## Bi2MgS4 [R-3m]
r2SCAN shifted to the HSE06 gap + SOC results
refractive index for 589 nm light polarised normal to the c axis: 3.91
RI at 589 nm (along c): 3.72

## Bi4SiTe7 [P-3m1]
r2SCAN+rVV10 shifted to the HSE06 gap results
refractive index for 589 nm light polarised normal to the c axis: 6.18
RI at 589 nm (along c): 6.02

## PaCsB$_{2}$O$_{6}$ [Pmn2$_{1}$, #31]
r2SCAN shifted to the HSE06 gap + SOC results
RI at 589 nm (along a): 1.68
refractive index at 589 nm for light polarized along b: 1.70
RI at 589 nm (along c): 1.71

## RuK$_{2}$Cs$_{2}$O$_{4}$ [C2/m, #12]
r2SCAN shifted to the HSE06 gap results
principal refractive index at 589 nm (axis inclined 28° to c): 1.94
index of refraction at 56° to the b-axis for a wavelength of 589 nm: 2.16
index of refraction at 39° to the b-axis for a wavelength of 589 nm: 2.39